First-principles data

* Ag(001) on Al-ended V2AlC(0001) (211 MAX structure): r2SCAN+rVV10 interfacial cleavage energy 2.51 J/m², W_ad (capped at 2γ_metal) 2.51 J/m², angle of contact 20 degrees, interface spacing 2.17 angstrom
* CuZn(110) on RuB2(110) (ruthenium diboride structure): r2SCAN+rVV10 interfacial cleavage energy 3.08 J/m², W_ad (capped at 2γ_metal) 3.08 J/m², angle of contact 25 degrees, interface spacing 1.71 angstrom